Calculated properties

With HSE06 (relaxed in HSE06), we obtain for N-doped amorphous Ga-Zn-O (one N_O, Ga:Zn = 1:5) (on the site of a host O formerly bound to Zn (1.85 Å), Zn (1.94 Å), Zn (2.02 Å) and Zn (2.44 Å)) (remark: a learned potential made the glass; not checked against measurements, and a related check on crystals missed; one site in one model; includes a lasting rearrangement of the glass) an effective correlation energy U of -0.03 eV.

With HSE06 (relaxed in HSE06), we obtain for N-doped amorphous Ga-Zn-O (one N_O, Ga:Zn = 2:1) (site: O, original bonds: O–Ga 1.87 Å, O–Ga 1.90 Å, O–Ga 1.94 Å) (remark: a learned potential made the glass; not checked against measurements, and a related check on crystals missed; one site in one model) an effective correlation energy U of 0.47 eV.

Calculations on self-trapped holes (a peroxide at charge +2) in amorphous InGaZnO4 (cooled at 270 K/ps) (on atoms within a few Å of an O site at the top of the valence band, originally bonded to Zn at 1.84 Å, Ga at 1.89 Å, Zn at 1.92 Å) with DD-PBE0 (remark: a learned potential made the glass; not checked against measurements, and a related check on crystals missed; a single hole may be bound too weakly; one site in one model) yield an effective correlation energy U of -0.09 eV.

Calculations on interstitial O2 in an amorphous In–Ga–Zn oxide with atomic ratio In:Ga:Zn = 2:1:1 (void-edge site that at charge 0 holds triplet O2 bound end-on to Zn, O–Zn = 2.43 Å, distal O not bonded to a metal) with HISS (remark: a learned potential made the glass; not checked against measurements, and a related check on crystals missed; one site in one model) yield an effective correlation energy U of -0.64 eV.